O4 Sn1 Sr3 (space group No. 160)
functional: r2SCAN
volume: 17.2 Å³/atom

Ti4Fe2Pd3Sn4 (space group P42/nmc)
functional: r2SCAN
volume: 18.2 Å³/atom